Calculated properties

crystal	symmetry	system	functional	remark	result
O8 P2 W1	C2/m, #12	Li at an interstitial site	r2SCAN+rVV10 with HSE06 band edges	further charges may be stable	E(0/+) - E$_{VBM}$ 2.60 eV; E$_{CBM}$ - E(0/+) 0.99 eV
zincblende CdSe	-	Se vacancy	HSE06	-	E(0/2+) - E$_{VBM}$ 1.29 eV; E$_{CBM}$ - E(0/2+) 0.24 eV
sinoite (Si$_2$ON$_2$)	-	Cu substitutional on Si	HSE06	-	E(3-/2-) - E$_{VBM}$ 5.62 eV; E$_{CBM}$ - E(3-/2-) 0.97 eV
Ge1 Sb2 Te4	R3m, #160	Sn substitutional on Sb, position 3a, x/a = 0, y/b = 0, z/c = 0.48	r2SCAN+rVV10 with HSE06 band edges	Its formation energy is below zero at every Fermi level, so either the crystal takes up this defect in bulk, or a competing phase that would limit it isn't listed	E(-/0) - E$_{VBM}$ 0.00 eV; E$_{CBM}$ - E(-/0) 0.40 eV
barium scandium telluride BaSc$_2$Te$_4$	Pnma, #62	Te vacancy, 4c site (0.38, 0.25, 0.53)	DD-RSH-CAM	further charges may be stable	E(+/2+) - E$_{VBM}$ 1.07 eV; E$_{CBM}$ - E(+/2+) 0.09 eV; E(0/+) - E$_{VBM}$ 1.14 eV; E$_{CBM}$ - E(0/+) 0.02 eV
sodium praseodymium telluride NaPrTe$_2$	Fd-3m, #227	Te vacancy	HSE06	further charges may be stable; 4f levels left out	E(+/2+) - E$_{VBM}$ 1.33 eV; E$_{CBM}$ - E(+/2+) 0.30 eV
theta-Al$_2$O$_3$	-	Hf substitutional on Al next to a Hf substitutional on Al	HSE06	the host may rearrange around Hf_Al–Hf_Al(-1)	E(-/0) - E$_{VBM}$ 5.84 eV; E$_{CBM}$ - E(-/0) 0.73 eV
Ba-Ca-Bi compound Ba$_2$CaBi$_2$	Cmc2$_1$, #36	La substitutional on Ba, position 4a, x/a = 0, y/b = 0.04, z/c = 0	DD-RSH-CAM	-	E(0/+) - E$_{VBM}$ 1.45 eV; E$_{CBM}$ - E(0/+) 0.02 eV
kyanite-type Al2GeO5	P-1	Ge on Al's site, site 2i at 0.04 0.32 0.3	DD-RSH-CAM	-	E(-/+) - E$_{VBM}$ 6.66 eV; E$_{CBM}$ - E(-/+) 1.46 eV
zincblende GaAs	-	B substitutional on Ga next to the Ga vacancy	HSE06	B_Ga–v_Ga can rearrange into a lower defect	E(-/0) - E$_{VBM}$ 0.27 eV; E$_{CBM}$ - E(-/0) 1.08 eV; E(2-/-) - E$_{VBM}$ 0.46 eV; E$_{CBM}$ - E(2-/-) 0.89 eV; E(3-/2-) - E$_{VBM}$ 0.77 eV; E$_{CBM}$ - E(3-/2-) 0.58 eV
La1 P1 S4	I4$_1$/acd, #142	Ca substitutional on La, position 8a, x/a = 0, y/b = 0.25, z/c = 0.38	HSE06	-	E(0/+) - E$_{VBM}$ 0.47 eV; E$_{CBM}$ - E(0/+) 3.06 eV; E(-/0) - E$_{VBM}$ 0.52 eV; E$_{CBM}$ - E(-/0) 3.01 eV
β-Si$_3$N$_4$	-	B substitutional on Si next to an O substitutional on N	r2SCAN	-	E(2-/0) - E$_{VBM}$ 4.47 eV
Se3 Si1 Sn1	P2$_1$/c, #14	Sn-on-Se antisite defect, atomic position 4e: 0.51, 0.72, 0.81	HSE06	further charges may be stable	E(0/+) - E$_{VBM}$ 0.33 eV; E$_{CBM}$ - E(0/+) 1.88 eV; E(-/0) - E$_{VBM}$ 1.26 eV; E$_{CBM}$ - E(-/0) 0.95 eV; E(2-/-) - E$_{VBM}$ 1.28 eV; E$_{CBM}$ - E(2-/-) 0.93 eV
CuZnGaSe3	Cm	interstitial H	r2SCAN with HSE06 band edges	-	E(-/+) - E$_{VBM}$ 0.84 eV; E$_{CBM}$ - E(-/+) 0.35 eV
MgO	Fm-3m	Sc on Mg's site next to a vacancy of Mg	r2SCAN	-	E(+/2+) - E$_{VBM}$ -0.41 eV; E(0/+) - E$_{VBM}$ -0.08 eV; E(-/0) - E$_{VBM}$ 0.29 eV
SrTiN2	P4/nmm	interstitial Sr	HSE06	further charges may be stable	E(+/2+) - E$_{VBM}$ 1.93 eV; E$_{CBM}$ - E(+/2+) 0.03 eV; E(0/+) - E$_{VBM}$ 1.96 eV; E$_{CBM}$ - E(0/+) 0.00 eV
B1 K1 Na2 O3	Pmmn, #59	Pm substitutional on Na	DD-RSH-CAM	further charges may be stable; 4f levels left out	E(+/2+) - E$_{VBM}$ 5.66 eV; E$_{CBM}$ - E(+/2+) 1.91 eV; E(0/+) - E$_{VBM}$ 6.70 eV; E$_{CBM}$ - E(0/+) 0.87 eV
hafnium zirconium platinum antimonide Hf$_2$ZrPt$_4$Sb$_4$	I-42m, #121	Se substitutional on Sb, 4c site (0, 0.5, 0)	r2SCAN with HSE06 band edges	further charges may be stable	E(0/+) - E$_{VBM}$ 1.19 eV; E$_{CBM}$ - E(0/+) 0.28 eV
C	Fd-3m, #227	N at an interstitial site	r2SCAN with HSE06 band edges	-	E(0/+) - E$_{VBM}$ 0.75 eV; E$_{CBM}$ - E(0/+) 4.56 eV; E(-/0) - E$_{VBM}$ 4.07 eV; E$_{CBM}$ - E(-/0) 1.24 eV
Mg2Zn3SeS4	I-4m2	Se vacancy	HSE06	further charges may be stable	E(0/2+) - E$_{VBM}$ 1.68 eV; E$_{CBM}$ - E(0/2+) 1.85 eV; E(-/0) - E$_{VBM}$ 3.39 eV; E$_{CBM}$ - E(-/0) 0.13 eV
Bi2Si2O7	C2/m	As on Si's site	HSE06	-	E(-/+) - E$_{VBM}$ 2.27 eV; E$_{CBM}$ - E(-/+) 1.21 eV
Ruddlesden-Popper Sr$_2$TiO$_4$	I4/mmm, #139	H at an interstitial site	r2SCAN with HSE06 band edges	further charges may be stable	E(-/+) - E$_{VBM}$ 3.42 eV; E$_{CBM}$ - E(-/+) 0.10 eV
RbPaS3	Pm-3m	interstitial Pa	r2SCAN+rVV10 with HSE06 band edges	further charges may be stable	E(4+/5+) - E$_{VBM}$ 0.01 eV; E$_{CBM}$ - E(4+/5+) 2.11 eV; E(3+/4+) - E$_{VBM}$ 0.93 eV; E$_{CBM}$ - E(3+/4+) 1.19 eV; E(2+/3+) - E$_{VBM}$ 1.19 eV; E$_{CBM}$ - E(2+/3+) 0.94 eV
cubic Sc$_2$O$_3$	Ia-3, #206	Al substitutional on Sc next to a N substitutional on O	PBE0	the host may rearrange around Al_Sc–N_O(+3)	E(3+/4+) - E$_{VBM}$ 1.71 eV; E(2+/3+) - E$_{VBM}$ 1.86 eV